Computed values

Formula; Space group; Functional; Remark; ΔH_mix relative to Sr2HfTiO6 (I4/m) and Pb2HfTiO6 (I4/m) [meV atom⁻¹]
SrPbHfTiO6; I-4; r²SCAN; doubtful: the cell and its end members may not have kept one structure; -0.592